Relaxed structures from a DFT study of interstitial H in amorphous In-Ta oxide (In:Ta = 5:1)

They can include metastable forms and reference structures, such as a clean host or a free molecule. Learned potentials proposed many of the starting structures, and made any amorphous part.

A periodic cell (In50O100Ta10), relaxed in r2SCAN:
160
Lattice="12.7856 0 0 0 12.7856 0 0 0 12.7856" pbc="T T T"
Ta 4.014 8.769 0.041
O 12.39 6.54 0.117
O 7.667 8.443 0.141
O 10.95 8.744 0.214
O 7.104 12.017 0.179
In 0.356 8.612 0.326
Ta 10.566 6.618 0.625
O 5.42 9.895 0.553
O 2.745 10.177 0.635
O 9.148 1.862 0.727
In 11.021 3.001 0.811
O 10.233 4.88 0.974
Ta 4.852 5.866 0.951
In 9.271 9.735 0.959
In 12.109 12.165 1.042
O 1.592 12.477 0.963
O 12.312 1.413 1.054
O 2.865 2.425 1.158
In 4.825 1.751 1.389
O 10.045 11.711 1.36
O 3.997 7.559 1.645
O 4.459 12.478 1.575
O 6.72 2.832 1.758
O 1.256 4.964 1.918
O 9.372 7.604 1.89
O 6.493 6.055 2.021
In 6.229 11.345 2.007
O 1.049 8.006 2.217
Ta 2.801 11.61 2.22
In 7.309 7.891 2.343
O 4.212 4.81 2.438
O 7.757 9.933 2.495
O 11.602 6.711 2.608
In 8.566 2.254 2.766
O 10.479 3.044 2.904
In 2.538 3.402 2.946
Ta 0.673 6.271 3.073
O 12.16 11.797 3.12
O 4.257 10.241 3.163
O 1.676 10.447 3.261
O 2.49 0.26 3.43
O 8.226 0.312 3.357
O 4.549 2.388 3.378
In 5.972 4.178 3.401
In 2.768 8.613 3.431
In 10.01 11.958 3.54
O 0.67 2.627 3.694
In 10.23 7.689 3.833
In 0.347 0.669 4.018
O 2.387 6.622 3.961
O 5.727 12.029 3.985
O 10.577 9.759 4.154
O 7.625 3.384 4.273
O 8.18 7.181 4.273
In 11.612 3.372 4.557
O 12.755 5.354 4.625
In 4.159 0.817 4.677
O 11.067 0.846 4.723
In 12.703 10.331 4.679
O 5.671 5.939 4.823
O 2.788 3.928 4.922
O 6.184 8.826 5.075
Ta 4.974 10.444 5.097
In 7.347 0.099 5.29
O 0.807 8.569 5.317
In 3.682 5.681 5.447
O 3.668 8.938 5.384
O 9.106 11.667 5.479
O 0.779 12.165 5.608
Ta 6.875 7.199 5.737
O 5.775 1.42 5.832
O 10.892 7.447 5.788
O 3.633 11.636 5.78
O 10.157 4.067 6.066
In 8.132 3.366 6.237
In 9.573 9.79 6.227
O 6.352 11.229 6.222
O 2.761 1.314 6.254
In 0.085 6.761 6.263
O 12.517 2.637 6.354
In 1.73 3.117 6.439
In 10.501 0.126 6.565
O 7.76 5.45 6.629
O 11.434 10.781 6.636
O 8.659 1.345 6.658
O 2.141 6.364 6.734
O 8.464 8.057 6.77
In 9.775 6.067 6.852
In 2.376 8.556 6.942
Ta 2.093 12.352 7.018
O 4.378 4.62 7.196
O 5.957 7.122 7.507
O 1.749 10.505 7.496
O 11.883 5.581 7.702
In 5.259 1.733 7.754
In 11.388 3.501 7.833
O 6.922 3.101 8.004
O 8.59 10.395 8.132
O 0.46 8.081 8.165
O 4.938 9.896 8.189
In 6.189 5.065 8.296
In 12.523 10.046 8.263
In 6.683 11.123 8.266
O 3.647 12.665 8.321
O 0.999 0.369 8.395
O 1.743 3.702 8.422
O 10.469 0.643 8.582
In 2.933 5.458 8.589
O 6.673 0.402 8.66
O 9.513 3.56 8.849
O 3.197 7.669 8.754
In 8.428 1.623 8.887
O 9.668 6.565 8.907
In 8.72 8.461 8.914
In 5.188 8.084 9.225
O 10.756 8.957 9.229
In 11.818 7.003 9.448
O 12.146 2.417 9.513
O 4.591 2.14 9.651
In 3.871 10.933 9.657
In 2.599 1.212 9.763
O 4.683 5.378 9.826
O 12.019 11.376 9.755
Ta 11.933 0.505 9.949
O 7.571 5.451 9.98
O 7.063 8.387 10.207
O 1.925 10.282 10.17
In 0.548 3.931 10.264
Ta 9.459 4.928 10.264
O 11.403 5.104 10.315
O 1.473 5.858 10.329
In 1.868 8.15 10.283
O 6.012 11.263 10.355
In 5.801 0.538 10.809
O 12.665 8.362 10.911
O 4.207 9.089 10.935
O 7.852 1.302 10.967
O 2.358 2.875 11.041
O 0.829 0.577 11.103
In 11.114 9.918 11.11
O 3.568 12.546 11.082
In 4.373 3.77 11.166
O 10.854 0.445 11.428
O 9.117 3.759 11.626
In 7.228 6.71 11.69
O 9.175 10.651 11.701
O 9.457 6.508 11.762
In 6.963 10.108 11.786
In 1.795 11.504 11.838
O 5.443 2.132 12.189
O 5.258 7.25 12.341
In 8.983 0.022 12.421
O 0.14 3.725 12.388
O 2.208 7.741 12.356
In 7.444 2.99 12.546
O 6.152 4.832 12.461
O 12.699 10.665 12.517
O 3.46 5.04 12.645
In 1.439 5.558 12.568
In 1.282 1.946 12.778

A periodic cell (HIn50O100Ta10, charge +1), relaxed in r2SCAN:
161
Lattice="12.7856 0 0 0 12.7856 0 0 0 12.7856" pbc="T T T"
In 1.304 1.937 0.01
O 7.67 8.433 0.137
Ta 4.01 8.755 0.075
O 7.051 12.057 0.113
O 12.396 6.511 0.172
O 10.943 8.721 0.199
In 0.342 8.605 0.336
Ta 10.558 6.598 0.641
O 5.425 9.877 0.578
O 2.736 10.171 0.636
O 9.17 1.854 0.738
In 11.038 2.991 0.798
Ta 4.848 5.855 0.915
O 1.593 12.485 0.942
O 10.206 4.859 0.954
In 9.28 9.725 0.954
In 12.09 12.191 1.017
O 12.37 1.439 1.197
O 2.857 2.438 1.206
O 10.024 11.715 1.342
In 4.827 1.769 1.406
O 4.009 7.511 1.606
O 4.462 12.487 1.583
O 6.74 2.857 1.757
O 1.237 4.902 1.918
O 9.362 7.614 1.887
O 6.513 6.044 1.969
In 6.241 11.37 1.983
Ta 2.797 11.615 2.209
In 7.292 7.892 2.328
O 0.941 8.025 2.256
O 4.228 4.824 2.441
O 7.75 9.944 2.473
O 11.525 6.634 2.634
In 8.578 2.274 2.767
O 10.495 3.076 2.897
In 2.592 3.435 3.001
Ta 0.599 6.232 3.025
O 12.101 11.825 3.108
O 4.151 10.242 3.201
O 1.568 10.543 3.237
O 8.192 0.326 3.345
O 2.489 0.286 3.409
O 4.577 2.392 3.395
In 6.007 4.214 3.38
In 9.973 11.978 3.522
In 2.542 8.715 3.582
In 10.199 7.711 3.836
In 0.345 0.681 3.929
O 2.331 6.657 3.865
O 0.789 2.665 3.984
O 5.729 11.987 3.977
O 10.543 9.78 4.159
O 7.631 3.393 4.284
O 8.157 7.191 4.267
In 11.542 3.305 4.611
O 0.022 5.35 4.637
In 4.153 0.811 4.673
O 11.056 0.909 4.684
In 12.639 10.389 4.707
O 5.675 5.986 4.799
O 2.956 3.977 4.999
O 6.194 8.855 5.128
Ta 4.957 10.444 5.1
In 7.346 0.103 5.296
In 3.653 5.893 5.283
O 0.859 8.646 5.281
O 3.685 8.882 5.412
O 9.122 11.709 5.488
O 0.749 12.236 5.603
Ta 6.88 7.217 5.757
O 10.923 7.474 5.765
O 3.602 11.627 5.767
O 5.758 1.405 5.853
O 10.143 4.101 6.079
In 0.12 6.814 6.231
In 9.572 9.825 6.238
O 6.312 11.264 6.244
O 2.76 1.345 6.252
In 1.598 3.102 6.265
In 8.126 3.369 6.254
O 12.403 2.571 6.433
In 10.535 0.197 6.553
H 4.335 3.896 6.594
O 7.76 5.454 6.646
O 11.445 10.806 6.637
O 8.672 1.362 6.661
O 2.199 6.433 6.695
In 9.794 6.096 6.83
O 8.487 8.05 6.761
In 2.41 8.613 7.013
Ta 2.071 12.395 6.995
O 4.475 4.721 7.079
O 5.955 7.093 7.533
O 1.739 10.547 7.488
O 11.911 5.625 7.67
In 5.303 1.509 7.821
In 11.379 3.566 7.885
O 6.876 3.062 7.994
O 0.475 8.105 8.128
O 8.594 10.364 8.13
O 4.906 9.855 8.185
O 1.72 3.758 8.285
In 6.3 5.06 8.34
In 12.534 10.069 8.276
In 6.682 11.055 8.273
O 3.681 12.66 8.3
O 1.024 0.375 8.419
O 10.476 0.626 8.603
In 2.874 5.484 8.56
O 6.77 0.318 8.705
O 3.192 7.645 8.79
In 8.451 1.616 8.901
O 9.489 3.565 8.851
O 9.684 6.552 8.897
In 8.74 8.439 8.92
O 10.774 8.954 9.223
In 5.186 8.061 9.256
In 11.844 7.002 9.423
O 12.15 2.414 9.524
O 4.633 2.073 9.682
O 4.659 5.299 9.715
In 3.861 10.914 9.656
In 2.634 1.171 9.784
O 12.019 11.382 9.777
Ta 11.939 0.512 9.969
O 7.594 5.449 10.005
In 0.597 3.902 10.233
O 7.072 8.374 10.203
O 1.902 10.275 10.15
Ta 9.49 4.929 10.283
O 11.431 5.082 10.273
O 1.474 5.844 10.327
In 1.887 8.149 10.331
O 5.992 11.212 10.35
In 5.846 0.467 10.917
O 12.669 8.336 10.914
O 7.87 1.313 10.984
O 2.379 2.868 11.008
O 4.17 9.073 10.951
O 0.84 0.58 11.121
In 4.404 3.74 11.137
In 11.113 9.905 11.109
O 3.571 12.503 11.094
O 10.898 0.453 11.488
O 9.152 3.738 11.622
In 7.241 6.702 11.706
O 9.165 10.647 11.701
O 9.472 6.497 11.755
In 6.96 10.081 11.783
In 1.78 11.484 11.835
O 5.45 2.114 12.214
O 5.256 7.233 12.295
In 8.986 0.021 12.416
O 0.143 3.69 12.365
O 6.153 4.809 12.41
O 2.191 7.718 12.393
In 7.461 2.991 12.543
O 12.683 10.661 12.525
O 3.467 5.007 12.619
In 1.44 5.527 12.566

A periodic cell (HIn50O100Ta10, charge +1), relaxed in HSE06:
161
Lattice="12.7856 0 0 0 12.7856 0 0 0 12.7856" pbc="T T T"
O 7.693 8.435 0.111
Ta 4.021 8.738 0.066
O 7.088 12.025 0.146
O 12.423 6.535 0.174
O 10.948 8.72 0.205
In 0.351 8.607 0.331
Ta 10.585 6.604 0.635
O 5.438 9.851 0.584
O 2.771 10.173 0.639
O 9.142 1.86 0.743
In 11.01 2.964 0.832
O 10.294 4.856 0.931
Ta 4.863 5.833 0.879
In 9.29 9.734 0.951
O 1.586 12.461 0.966
O 12.336 1.427 1.074
In 12.128 12.169 1.072
O 2.832 2.411 1.203
In 4.8 1.758 1.411
O 10.053 11.717 1.365
O 4.021 7.477 1.555
O 4.46 12.478 1.608
O 6.717 2.85 1.756
O 1.259 4.927 1.915
O 9.37 7.591 1.877
O 6.498 6.044 1.971
In 6.229 11.334 1.976
O 0.956 8.038 2.248
Ta 2.797 11.592 2.221
In 7.309 7.875 2.286
O 4.234 4.792 2.401
O 7.748 9.916 2.444
O 11.537 6.662 2.619
In 8.539 2.291 2.77
O 10.466 3.051 2.917
In 2.574 3.429 2.985
Ta 0.61 6.253 3.007
O 4.12 10.233 3.23
O 1.536 10.546 3.23
O 12.099 11.86 3.154
O 2.492 0.253 3.43
O 8.217 0.361 3.381
O 4.549 2.377 3.396
In 5.984 4.218 3.368
In 9.985 12.021 3.533
In 2.498 8.744 3.642
In 10.189 7.705 3.825
O 0.761 2.643 3.923
O 2.335 6.688 3.867
In 0.383 0.661 4.035
O 5.748 11.941 3.973
O 10.535 9.767 4.169
O 7.591 3.402 4.286
O 8.134 7.22 4.254
In 11.551 3.294 4.604
O 0.032 5.369 4.606
In 4.131 0.809 4.681
O 11.084 0.907 4.745
In 12.606 10.383 4.724
O 5.652 6.002 4.806
O 2.921 3.989 4.981
Ta 4.957 10.444 5.118
O 6.167 8.85 5.182
In 7.328 0.097 5.292
In 3.63 5.89 5.28
O 0.833 8.652 5.292
O 3.656 8.92 5.45
O 9.109 11.71 5.472
O 0.755 12.178 5.644
Ta 6.879 7.207 5.75
O 10.92 7.41 5.727
O 3.614 11.638 5.786
O 5.731 1.376 5.86
O 10.137 4.083 6.082
O 2.713 1.33 6.235
In 8.126 3.371 6.241
In 0.111 6.795 6.221
In 9.533 9.83 6.212
In 1.628 3.118 6.298
O 6.306 11.273 6.256
O 12.439 2.65 6.418
In 10.483 0.181 6.565
H 4.347 3.914 6.599
O 7.764 5.459 6.624
O 11.403 10.786 6.636
O 8.643 1.362 6.661
O 2.192 6.449 6.699
O 8.502 8.048 6.742
In 9.794 6.083 6.827
In 2.373 8.615 7.027
Ta 2.092 12.373 7.024
O 4.47 4.748 7.062
O 1.716 10.54 7.527
O 5.983 7.09 7.555
O 11.905 5.625 7.668
In 5.339 1.505 7.828
In 11.378 3.571 7.883
O 6.877 3.079 7.976
O 0.444 8.111 8.12
O 8.579 10.351 8.107
O 4.929 9.891 8.218
O 1.739 3.795 8.285
In 6.3 5.067 8.339
In 12.485 10.062 8.264
In 6.693 11.073 8.281
O 3.688 12.649 8.309
O 1.055 0.382 8.428
O 10.48 0.642 8.585
In 2.883 5.508 8.566
O 6.801 0.327 8.706
O 3.198 7.663 8.796
In 8.466 1.631 8.912
O 9.501 3.561 8.867
O 9.686 6.552 8.886
In 8.741 8.435 8.897
In 5.202 8.095 9.235
O 10.758 8.956 9.249
In 11.835 7.006 9.419
O 12.173 2.417 9.503
O 4.656 2.037 9.682
O 4.654 5.236 9.699
In 3.885 10.913 9.699
In 2.646 1.14 9.792
O 12.021 11.386 9.766
Ta 11.943 0.517 9.961
O 7.603 5.476 9.989
In 0.613 3.907 10.217
O 7.088 8.394 10.184
O 1.946 10.27 10.2
Ta 9.49 4.94 10.29
O 11.426 5.091 10.266
O 1.482 5.85 10.317
In 1.88 8.158 10.326
O 6.016 11.242 10.37
In 5.853 0.488 10.906
O 12.669 8.341 10.902
O 7.861 1.312 10.993
O 2.389 2.84 10.975
O 4.222 9.067 10.953
O 0.828 0.568 11.127
In 4.391 3.715 11.127
In 11.124 9.912 11.117
O 3.568 12.501 11.105
O 10.848 0.478 11.417
O 9.102 3.761 11.615
In 7.252 6.721 11.68
O 9.192 10.658 11.723
O 9.482 6.489 11.763
In 6.973 10.09 11.791
In 1.783 11.487 11.857
O 5.437 2.107 12.224
O 0.197 3.726 12.335
O 5.277 7.218 12.275
In 8.993 0.023 12.43
O 6.162 4.805 12.401
O 2.199 7.74 12.373
In 7.439 2.986 12.546
O 12.686 10.658 12.543
O 3.468 5 12.592
In 1.449 5.532 12.552
In 1.292 1.958 12.766

A periodic cell (In50O100Ta10), relaxed in HSE06:
160
Lattice="12.7856 0 0 0 12.7856 0 0 0 12.7856" pbc="T T T"
O 12.419 6.55 0.126
O 7.698 8.439 0.113
Ta 4.031 8.739 0.071
O 10.953 8.732 0.215
O 7.143 11.981 0.202
In 0.358 8.606 0.332
Ta 10.589 6.609 0.614
O 5.443 9.852 0.599
O 2.785 10.181 0.641
O 9.134 1.87 0.728
In 11.013 2.969 0.849
O 10.305 4.862 0.935
Ta 4.874 5.838 0.908
In 9.283 9.743 0.949
O 12.299 1.399 0.974
O 1.589 12.454 0.981
In 12.141 12.151 1.085
O 2.847 2.396 1.16
In 4.805 1.74 1.395
O 10.067 11.714 1.37
O 4.015 7.486 1.577
O 4.466 12.467 1.61
O 6.704 2.822 1.753
O 1.28 4.965 1.903
O 9.38 7.571 1.873
O 6.487 6.049 2.019
In 6.239 11.322 2
O 1.035 8.02 2.228
Ta 2.802 11.584 2.235
In 7.325 7.87 2.293
O 4.232 4.765 2.394
O 7.766 9.904 2.465
O 11.599 6.709 2.595
In 8.537 2.276 2.764
O 10.456 3.037 2.921
In 2.536 3.392 2.938
Ta 0.672 6.269 3.037
O 4.151 10.223 3.232
O 1.574 10.501 3.241
O 12.125 11.846 3.159
O 2.493 0.238 3.444
O 8.229 0.347 3.379
O 4.532 2.365 3.385
In 5.957 4.182 3.39
In 10.004 12.011 3.538
O 0.652 2.605 3.648
In 2.573 8.694 3.64
In 10.221 7.693 3.813
O 2.373 6.644 3.948
O 5.747 11.954 3.978
In 0.37 0.668 4.08
O 10.553 9.758 4.163
O 7.59 3.385 4.279
O 8.158 7.22 4.255
In 11.625 3.372 4.55
O 12.77 5.361 4.589
In 4.131 0.804 4.685
In 12.634 10.364 4.714
O 11.079 0.865 4.763
O 5.658 5.958 4.832
O 2.761 3.95 4.91
O 6.162 8.831 5.134
Ta 4.966 10.437 5.125
In 7.327 0.093 5.286
O 0.826 8.614 5.279
In 3.659 5.703 5.43
O 3.653 8.957 5.478
O 9.095 11.69 5.463
O 0.77 12.153 5.642
Ta 6.879 7.191 5.731
O 10.918 7.396 5.729
O 5.744 1.376 5.837
O 3.629 11.644 5.799
O 10.165 4.066 6.063
In 8.151 3.379 6.227
In 0.099 6.761 6.227
In 9.524 9.815 6.198
O 6.328 11.249 6.245
O 2.735 1.309 6.26
O 12.543 2.696 6.341
In 1.756 3.127 6.453
In 10.463 0.144 6.567
O 7.778 5.464 6.597
O 11.392 10.773 6.629
O 8.634 1.355 6.66
O 2.142 6.418 6.728
O 8.501 8.055 6.741
In 9.794 6.072 6.832
In 2.35 8.575 7.015
Ta 2.101 12.341 7.045
O 4.364 4.685 7.175
O 6.005 7.13 7.537
O 1.699 10.512 7.526
O 11.887 5.602 7.675
In 5.313 1.713 7.762
In 11.411 3.531 7.828
O 6.922 3.121 7.978
O 0.422 8.1 8.128
O 8.566 10.377 8.105
O 4.952 9.915 8.236
In 6.181 5.074 8.281
In 12.464 10.047 8.256
In 6.686 11.13 8.281
O 3.637 12.62 8.344
O 1.019 0.381 8.408
O 1.714 3.785 8.394
O 10.472 0.642 8.569
In 2.939 5.484 8.584
O 6.712 0.403 8.669
O 9.53 3.558 8.843
O 3.203 7.677 8.792
In 8.451 1.64 8.896
O 9.682 6.568 8.883
In 8.722 8.451 8.886
In 5.207 8.105 9.228
O 10.741 8.962 9.251
In 11.818 7.008 9.428
O 12.165 2.417 9.489
O 4.605 2.092 9.638
In 3.896 10.918 9.719
In 2.615 1.153 9.784
O 4.679 5.305 9.807
O 12.018 11.38 9.755
Ta 11.94 0.513 9.941
O 7.588 5.479 9.946
In 0.563 3.935 10.248
O 7.087 8.402 10.191
O 1.964 10.268 10.219
Ta 9.462 4.937 10.252
O 11.407 5.107 10.282
O 1.486 5.863 10.336
In 1.873 8.151 10.314
O 6.038 11.283 10.38
In 5.819 0.549 10.805
O 12.665 8.357 10.895
O 7.852 1.3 10.972
O 2.367 2.839 10.997
O 4.257 9.08 10.964
O 0.824 0.556 11.111
In 4.359 3.733 11.146
In 11.127 9.917 11.118
O 3.574 12.532 11.108
O 10.826 0.472 11.376
O 9.072 3.773 11.591
In 7.247 6.715 11.662
O 9.204 10.659 11.717
O 9.475 6.492 11.758
In 6.969 10.102 11.799
In 1.798 11.493 11.866
O 5.434 2.123 12.193
O 5.288 7.227 12.307
In 8.996 0.024 12.424
O 0.19 3.74 12.359
O 6.186 4.827 12.44
O 2.21 7.759 12.364
In 7.432 2.991 12.544
O 12.701 10.653 12.542
O 3.471 5.016 12.614
In 1.457 5.553 12.553
In 1.279 1.956 12.753

A periodic cell (HIn50O100Ta10, charge -1), relaxed in r2SCAN:
161
Lattice="12.7856 0 0 0 12.7856 0 0 0 12.7856" pbc="T T T"
O 7.648 8.523 0.071
O 7.154 11.823 0.138
O 12.494 6.533 0.203
O 11.023 8.706 0.176
Ta 4.139 8.677 0.284
In 0.432 8.601 0.376
O 9.193 1.768 0.616
Ta 10.618 6.615 0.646
In 11.04 2.979 0.727
In 9.291 9.689 0.73
O 2.866 10.152 0.694
O 10.304 4.868 0.916
O 1.593 12.441 0.987
O 12.32 1.388 1.08
O 2.842 2.374 1.109
Ta 4.913 5.761 1.121
In 12.133 12.127 1.073
O 10.079 11.642 1.163
In 4.749 1.567 1.257
O 5.536 9.484 1.308
O 4.48 12.316 1.578
O 3.933 7.323 1.711
O 6.734 2.582 1.804
O 6.614 6.238 1.804
O 9.354 7.59 1.82
O 1.32 4.888 1.93
In 6.424 11.456 2.084
In 7.216 8.117 2.243
O 1.048 7.962 2.282
Ta 2.788 11.516 2.285
O 4.388 4.592 2.511
O 8.067 10.058 2.503
O 11.566 6.646 2.637
In 8.722 1.952 2.653
O 10.459 3.068 2.82
In 2.547 3.312 2.929
Ta 0.65 6.198 3.045
O 8.036 0.022 3.054
O 1.421 10.452 3.172
O 11.893 11.821 3.171
O 4.406 2.054 3.276
In 9.68 11.502 3.309
O 3.988 10.264 3.424
O 2.399 0.178 3.456
In 5.917 3.428 3.634
O 0.715 2.6 3.787
In 10.126 7.641 3.801
In 2.504 8.684 3.789
In 0.247 0.64 3.989
O 2.305 6.602 4.03
O 5.649 11.989 4.009
O 8.044 7.392 4.205
O 10.493 9.681 4.201
O 7.732 2.426 4.402
In 11.558 3.302 4.553
O 0.041 5.271 4.626
In 12.565 10.362 4.689
In 3.981 0.72 4.798
O 11.069 1.126 4.751
O 2.921 3.837 4.92
O 5.395 6.648 4.942
H 6.152 4.489 4.951
In 7.282 0.345 5.194
Ta 4.938 10.532 5.242
O 0.851 8.652 5.348
In 3.711 5.638 5.417
O 6.373 9.196 5.355
O 9.032 11.806 5.352
O 10.993 7.303 5.642
O 3.716 8.96 5.585
O 0.681 12.146 5.6
O 5.582 1.604 5.774
Ta 6.862 7.389 5.761
O 3.52 11.665 5.913
O 10.136 4.125 6.049
In 8.151 3.444 6.139
In 0.167 6.732 6.225
In 9.402 9.951 6.207
O 2.613 1.318 6.341
O 6.215 11.615 6.287
O 12.485 2.727 6.408
In 1.67 3.168 6.38
In 10.463 0.226 6.473
O 7.76 5.57 6.455
O 11.314 10.83 6.585
O 8.648 1.39 6.739
In 9.796 6.135 6.834
O 2.242 6.375 6.79
O 8.633 8.106 6.77
In 2.404 8.596 7.111
Ta 1.928 12.369 7.096
O 4.495 4.516 7.223
In 5.206 2.267 7.642
O 1.629 10.511 7.57
O 11.914 5.613 7.701
O 6.13 7.241 7.656
In 11.367 3.557 7.871
O 7.031 3.293 7.951
O 0.463 8.072 8.128
O 8.512 10.463 8.11
In 12.402 10.022 8.165
In 6.672 11.347 8.235
O 0.716 0.354 8.34
In 6.305 5.226 8.32
O 4.969 9.974 8.255
O 1.766 3.737 8.394
O 10.485 0.619 8.55
O 3.373 12.623 8.474
O 6.532 0.666 8.578
In 3.002 5.441 8.614
In 8.418 1.694 8.855
O 9.538 3.598 8.902
O 9.656 6.567 8.903
O 3.269 7.712 8.89
In 8.723 8.512 8.9
O 10.764 8.962 9.191
In 5.246 8.181 9.328
In 11.807 7.013 9.408
O 12.145 2.439 9.542
O 4.557 2.295 9.603
O 12.098 11.327 9.74
Ta 11.959 0.49 9.842
In 2.634 1.264 9.836
O 4.743 5.439 9.815
In 3.972 10.997 9.78
O 7.596 5.467 10.049
O 7.131 8.373 10.232
In 0.564 3.951 10.257
Ta 9.477 4.965 10.325
O 11.43 5.142 10.339
O 2.138 10.188 10.335
O 6.128 11.444 10.284
O 1.547 5.846 10.365
In 1.863 8.095 10.36
In 5.795 0.7 10.639
O 7.885 1.297 10.922
O 12.674 8.311 10.902
O 0.902 0.555 11.056
O 2.363 2.937 11.055
In 11.215 9.926 11.085
In 4.429 3.852 11.197
O 3.659 12.635 11.177
O 4.684 9.384 11.278
O 10.918 0.384 11.376
O 9.221 10.594 11.514
O 9.13 3.757 11.654
In 6.854 10.084 11.678
O 9.463 6.524 11.796
In 7.208 6.674 11.796
In 1.878 11.504 11.896
O 5.467 2.125 12.156
O 5.212 7.169 12.348
In 9.012 12.716 12.253
O 0.129 3.703 12.382
O 2.308 7.773 12.403
O 6.189 4.74 12.468
O 12.778 10.625 12.537
In 7.46 2.952 12.586
In 1.514 5.516 12.597
In 1.251 1.911 12.743
O 3.509 5.002 12.693

A periodic cell (HIn50O100Ta10, charge -1), relaxed in HSE06:
161
Lattice="12.7856 0 0 0 12.7856 0 0 0 12.7856" pbc="T T T"
O 7.657 8.527 0.047
O 7.182 11.801 0.142
O 12.515 6.546 0.199
O 11.022 8.691 0.164
Ta 4.155 8.675 0.286
In 0.436 8.595 0.367
O 9.174 1.777 0.625
Ta 10.637 6.612 0.643
In 9.298 9.687 0.709
O 2.911 10.168 0.698
In 11.035 2.951 0.783
O 10.382 4.856 0.904
O 12.294 1.356 0.966
O 1.596 12.43 0.991
O 2.824 2.356 1.118
Ta 4.923 5.755 1.099
In 12.164 12.102 1.13
O 10.108 11.627 1.165
In 4.728 1.571 1.273
O 5.547 9.466 1.329
O 4.491 12.326 1.599
O 3.94 7.31 1.677
O 6.721 2.591 1.808
O 6.597 6.241 1.818
O 9.353 7.568 1.807
O 1.338 4.916 1.931
In 6.426 11.443 2.076
In 7.223 8.114 2.21
O 1.053 7.984 2.271
Ta 2.796 11.506 2.291
O 4.388 4.572 2.472
O 8.081 10.051 2.473
O 11.571 6.687 2.612
In 8.676 1.951 2.654
O 10.434 3.019 2.854
In 2.525 3.311 2.926
Ta 0.657 6.228 3.026
O 8.038 0.016 3.055
O 1.398 10.462 3.144
O 11.87 11.861 3.209
O 4.392 2.057 3.296
In 9.661 11.479 3.293
O 3.96 10.266 3.445
O 2.41 0.161 3.465
In 5.894 3.441 3.621
O 0.668 2.574 3.666
In 10.111 7.64 3.786
In 2.468 8.713 3.816
O 2.299 6.634 4.028
O 5.662 11.951 4.012
In 0.282 0.634 4.069
O 8.024 7.426 4.189
O 10.482 9.676 4.195
O 7.694 2.41 4.41
In 11.587 3.304 4.553
O 0.024 5.311 4.584
In 12.536 10.356 4.678
In 3.966 0.714 4.81
O 11.163 1.157 4.875
O 2.873 3.863 4.912
H 6.131 4.475 4.955
O 5.389 6.623 4.978
In 7.267 0.333 5.197
O 0.812 8.651 5.333
Ta 4.93 10.531 5.254
O 9.034 11.805 5.335
In 3.682 5.65 5.418
O 6.329 9.172 5.386
O 10.963 7.265 5.613
O 3.677 8.98 5.605
O 0.708 12.064 5.584
O 5.552 1.561 5.813
Ta 6.863 7.375 5.753
O 3.542 11.672 5.942
In 8.16 3.432 6.126
O 10.132 4.109 6.058
In 0.141 6.727 6.208
In 9.383 9.956 6.2
O 2.541 1.287 6.305
O 6.231 11.596 6.289
O 12.56 2.889 6.392
O 7.768 5.572 6.418
In 10.431 0.205 6.491
In 1.75 3.185 6.462
O 11.288 10.818 6.59
O 8.628 1.38 6.741
In 9.788 6.125 6.829
O 2.223 6.378 6.798
O 8.627 8.113 6.758
In 2.367 8.586 7.116
Ta 1.902 12.347 7.108
O 4.478 4.515 7.221
O 1.613 10.494 7.59
In 5.259 2.265 7.668
O 11.9 5.633 7.694
O 6.142 7.228 7.665
O 7.051 3.317 7.939
In 11.377 3.576 7.865
O 0.431 8.081 8.103
O 8.5 10.455 8.098
In 12.379 10.029 8.167
In 6.683 11.364 8.238
O 0.621 0.298 8.263
In 6.293 5.227 8.32
O 4.976 10.014 8.278
O 1.811 3.753 8.443
O 10.468 0.631 8.546
O 3.304 12.629 8.505
O 6.565 0.673 8.595
In 3.011 5.464 8.628
In 8.447 1.699 8.864
O 9.559 3.592 8.917
O 9.654 6.566 8.892
O 3.276 7.726 8.895
In 8.729 8.509 8.883
O 10.756 8.957 9.206
In 5.26 8.219 9.294
In 11.806 7.018 9.398
O 12.181 2.44 9.506
O 4.593 2.275 9.616
O 12.085 11.324 9.748
Ta 11.958 0.493 9.821
O 4.744 5.396 9.809
In 3.982 11.007 9.807
In 2.688 1.256 9.895
O 7.601 5.492 10.034
O 7.138 8.393 10.207
In 0.574 3.95 10.263
Ta 9.477 4.974 10.325
O 11.429 5.149 10.326
O 6.139 11.459 10.286
O 1.552 5.851 10.371
In 1.875 8.101 10.37
O 2.168 10.187 10.367
In 5.834 0.704 10.657
O 7.896 1.297 10.929
O 12.686 8.316 10.882
O 0.914 0.551 11.024
O 2.384 2.926 11.065
In 11.226 9.925 11.087
In 4.433 3.845 11.206
O 3.677 12.622 11.199
O 10.884 0.409 11.314
O 4.72 9.386 11.287
O 9.247 10.602 11.523
O 9.082 3.782 11.643
In 6.867 10.089 11.665
O 9.466 6.509 11.807
In 7.21 6.686 11.768
In 1.873 11.502 11.908
O 5.468 2.116 12.175
O 5.233 7.169 12.344
In 9.031 12.719 12.261
O 0.165 3.717 12.374
O 2.321 7.804 12.399
O 6.188 4.74 12.465
In 7.449 2.954 12.593
In 1.518 5.508 12.594
O 12.782 10.616 12.56
In 1.247 1.917 12.73
O 3.509 5.01 12.674
